Calculated properties

Q: What does PET-OMat-S (machine-learned potential) give for Zn2SbPO6 [Cmcm]?
A: The GH is 36.25 GPa, the Hill Young's modulus EH is 95.84 GPa, the Voigt-Reuss-Hill Poisson ratio ν_VRH is 0.322, the longitudinal wave velocity of the polycrystalline aggregate is 5.287 km s⁻¹, the transverse acoustic velocity vT in polycrystalline form is 2.708 km s⁻¹ and the Debye temperature derived from elastic moduli is 386.6 K.